- calcite-type iron carbonate, spins ferromagnetic: DFT-PBEsol electronic density of states near the Fermi level (within about 0.2 eV) 0.900 states/eV per atom, spin polarisation of the electronic states near the Fermi level -100 %, largest local spin magnetic moment μ_spin 3.587 μ_B; vs observed: FeCO3 (calcite type, R-3c): ordered moment = 5 μB (for Fe, neutron diffraction)
- Ag6GeWS8 (space group Pm, monoclinic): DFT-PBEsol average electron effective mass 0.91 m_e